Compound, Symmetry, Functional, "Lead of the lowest order, collinear or not, over parallel spins [meV per magnetic atom]"
YMnGe, Pnma, DFT (r2SCAN), 75
V13O16, I-43m, DFT (r2SCAN), 222